Ga2NP (P-4m2), S substituting for N, 1 in 8; PBE+D4 (remark: doubtful: it includes the strain energy of another functional's geometry); ΔE_sub -1.05 eV